BeW6O12 [R-3] was studied in r2SCAN, where its lattice thermal conductivity along the most conductive direction at 300 K (BTE, r2SCAN) equals 17.48 W/(m K).
chalcopyrite BeGeAs2 (temperature: 300) was studied in r2SCAN, where its lattice thermal conductivity along the most conductive direction at 300 K (BTE, r2SCAN) equals 46.29 W/(m K), its isotopically pure average lattice thermal conductivity at 300 K (r2SCAN, BTE) equals 48.66 W/(m K), its four-phonon contribution to the total scattering rate of heat-carrying phonons at 300 K (BTE, r2SCAN) equals 6.1 %, its phonon mean free path at 50% cumulative lattice thermal conductivity at 300 K (BTE, r2SCAN) equals 332.0 nm, its BTE-calculated LTC along the a axis at 300 K using r2SCAN equals 46.29 W/(m K) and its component of the lattice thermal conductivity tensor along b at 300 K (DFT-r2SCAN, BTE) equals 46.29 W/(m K).
Ga4SnSb2Se [I-42m] was studied in r2SCAN+rVV10, where its lattice thermal conductivity along the most conductive direction at 300 K (BTE, r2SCAN) equals 11.65 W/(m K).
Within r2SCAN, CuZnAlWN4 [I-4, #82] (temperature: 300) is found to have a lattice thermal conductivity along the most conductive direction at 300 K (BTE, r2SCAN) of 12.40 W/(m K), an isotopically pure average lattice thermal conductivity at 300 K (r2SCAN, BTE) of 11.36 W/(m K), a four-phonon contribution to the total scattering rate of heat-carrying phonons at 300 K (BTE, r2SCAN) of 15.2 %, a phonon mean free path at 50% cumulative lattice thermal conductivity at 300 K (BTE, r2SCAN) of 151.3 nm, a BTE-calculated LTC along the a axis at 300 K using r2SCAN of 10.69 W/(m K) and a component of the lattice thermal conductivity tensor along b at 300 K (DFT-r2SCAN, BTE) of 10.69 W/(m K).
zinc-blende GaAs [F-43m] was studied in r2SCAN, where its lattice thermal conductivity along the most conductive direction at 300 K (BTE, r2SCAN) equals 44.31 W/(m K).
Within r2SCAN, La2Be2SiO7 [P-421m] (temperature: 300) is found to have a lattice thermal conductivity along the most conductive direction at 300 K (BTE, r2SCAN) of 8.01 W/(m K), an isotopically pure average lattice thermal conductivity at 300 K (r2SCAN, BTE) of 7.49 W/(m K), a four-phonon contribution to the total scattering rate of heat-carrying phonons at 300 K (BTE, r2SCAN) of 4.4 %, a phonon mean free path at 50% cumulative lattice thermal conductivity at 300 K (BTE, r2SCAN) of 71.3 nm, a BTE-calculated LTC along the a axis at 300 K using r2SCAN of 7.21 W/(m K) and a component of the lattice thermal conductivity tensor along b at 300 K (DFT-r2SCAN, BTE) of 7.21 W/(m K).
Within r2SCAN+rVV10, Tb2MnO4(PO4) [I-4m2, #119] (temperature: 300) (remark: without scattering by spins) is found to have a lattice thermal conductivity along the most conductive direction at 300 K (BTE, r2SCAN) of 11.71 W/(m K), an isotopically pure average lattice thermal conductivity at 300 K (r2SCAN, BTE) of 10.16 W/(m K), a BTE-calculated LTC along the a axis at 300 K using r2SCAN of 9.37 W/(m K), a component of the lattice thermal conductivity tensor along b at 300 K (DFT-r2SCAN, BTE) of 9.37 W/(m K) and a c-axis κ_lat at 300 K from first-principles Boltzmann transport (r²SCAN) of 11.71 W/(m K).
Within r2SCAN, wurtzite AlSb [P63mc, #186] (temperature: 300) is found to have a lattice thermal conductivity along the most conductive direction at 300 K (BTE, r2SCAN) of 51.35 W/(m K), an isotopically pure average lattice thermal conductivity at 300 K (r2SCAN, BTE) of 52.92 W/(m K), a four-phonon contribution to the total scattering rate of heat-carrying phonons at 300 K (BTE, r2SCAN) of 24.5 %, a phonon mean free path at 50% cumulative lattice thermal conductivity at 300 K (BTE, r2SCAN) of 281.7 nm, a BTE-calculated LTC along the a axis at 300 K using r2SCAN of 51.35 W/(m K) and a component of the lattice thermal conductivity tensor along b at 300 K (DFT-r2SCAN, BTE) of 51.35 W/(m K). In experiments on AlSb (F-43m), the thermal conductivity is 0.6 W/(cm K), or 60 W/(m K) (298 K, lattice part).
Within r2SCAN, IrZnIn2 [P42/mnm, #136] (temperature: 300) is found to have a lattice thermal conductivity along the most conductive direction at 300 K (BTE, r2SCAN) of 3.83 W/(m K), an isotopically pure average lattice thermal conductivity at 300 K (r2SCAN, BTE) of 3.84 W/(m K), a four-phonon contribution to the total scattering rate of heat-carrying phonons at 300 K (BTE, r2SCAN) of 7.4 %, a phonon mean free path at 50% cumulative lattice thermal conductivity at 300 K (BTE, r2SCAN) of 57.4 nm, a BTE-calculated LTC along the a axis at 300 K using r2SCAN of 3.83 W/(m K) and a component of the lattice thermal conductivity tensor along b at 300 K (DFT-r2SCAN, BTE) of 3.83 W/(m K).
Within r2SCAN, Pb2GeO6 [P42/mnm, #136] (temperature: 300, grain: 50) (remark: without scattering by electrons) is found to have a lattice thermal conductivity along the most conductive direction at 300 K (BTE, r2SCAN) of 9.95 W/(m K), an isotopically pure average lattice thermal conductivity at 300 K (r2SCAN, BTE) of 9.11 W/(m K), a BTE-calculated LTC along the a axis at 300 K using r2SCAN of 9.95 W/(m K), a component of the lattice thermal conductivity tensor along b at 300 K (DFT-r2SCAN, BTE) of 9.95 W/(m K) and a c-axis κ_lat at 300 K from first-principles Boltzmann transport (r²SCAN) of 7.30 W/(m K).
Within r2SCAN, Ag2ZnO2 [P41212, #92] (temperature: 300) is found to have a lattice thermal conductivity along the most conductive direction at 300 K (BTE, r2SCAN) of 3.41 W/(m K), an isotopically pure average lattice thermal conductivity at 300 K (r2SCAN, BTE) of 2.85 W/(m K), a four-phonon contribution to the total scattering rate of heat-carrying phonons at 300 K (BTE, r2SCAN) of 10.0 %, a phonon mean free path at 50% cumulative lattice thermal conductivity at 300 K (BTE, r2SCAN) of 21.7 nm, a BTE-calculated LTC along the a axis at 300 K using r2SCAN of 2.52 W/(m K) and a component of the lattice thermal conductivity tensor along b at 300 K (DFT-r2SCAN, BTE) of 2.52 W/(m K).
Within r2SCAN, Ge3SiO8 [Cmmm, #65] (temperature: 300) is found to have a lattice thermal conductivity along the most conductive direction at 300 K (BTE, r2SCAN) of 47.54 W/(m K), an isotopically pure average lattice thermal conductivity at 300 K (r2SCAN, BTE) of 41.19 W/(m K), a four-phonon contribution to the total scattering rate of heat-carrying phonons at 300 K (BTE, r2SCAN) of 2.4 %, a phonon mean free path at 50% cumulative lattice thermal conductivity at 300 K (BTE, r2SCAN) of 72.2 nm, a BTE-calculated LTC along the a axis at 300 K using r2SCAN of 36.97 W/(m K) and a component of the lattice thermal conductivity tensor along b at 300 K (DFT-r2SCAN, BTE) of 33.53 W/(m K).
Within r2SCAN+rVV10, Ga2Te3 [Cc, #9] is found to have a lattice thermal conductivity along the most conductive direction at 300 K (BTE, r2SCAN) of 3.75 W/(m K).
AuS [C2/m, #12] (temperature: 300) was studied in r2SCAN+rVV10, where its lattice thermal conductivity along the most conductive direction at 300 K (BTE, r2SCAN) equals 27.74 W/(m K), its isotopically pure average lattice thermal conductivity at 300 K (r2SCAN, BTE) equals 13.43 W/(m K), its four-phonon contribution to the total scattering rate of heat-carrying phonons at 300 K (BTE, r2SCAN) equals 11.9 %, its phonon mean free path at 50% cumulative lattice thermal conductivity at 300 K (BTE, r2SCAN) equals 50.1 nm, its BTE-calculated LTC along the a axis at 300 K using r2SCAN equals 2.70 W/(m K) and its component of the lattice thermal conductivity tensor along b at 300 K (DFT-r2SCAN, BTE) equals 27.74 W/(m K).
Cs4Hg3Zn3Ge2Se12 [C2/c, #15] (temperature: 300) was studied in r2SCAN, where its lattice thermal conductivity along the most conductive direction at 300 K (BTE, r2SCAN) equals 0.38 W/(m K), its isotopically pure average lattice thermal conductivity at 300 K (r2SCAN, BTE) equals 0.34 W/(m K), its four-phonon contribution to the total scattering rate of heat-carrying phonons at 300 K (BTE, r2SCAN) equals 21.4 %, its phonon mean free path at 50% cumulative lattice thermal conductivity at 300 K (BTE, r2SCAN) equals 28.7 nm, its BTE-calculated LTC along the a axis at 300 K using r2SCAN equals 0.38 W/(m K) and its component of the lattice thermal conductivity tensor along b at 300 K (DFT-r2SCAN, BTE) equals 0.37 W/(m K).
Ag3AuGa4Te8 [Pc] was studied in r2SCAN+rVV10, where its lattice thermal conductivity along the most conductive direction at 300 K (BTE, r2SCAN) equals 0.45 W/(m K).